DFT results

Calculations on Na2RuRh3B4 (C2) with DFT-r2SCAN yield a density of 5.90 g/cm^3, a cohesive energy Ec of 5.21 eV atom⁻¹ and a density of states at the Fermi level of 0.27 per eV per atom.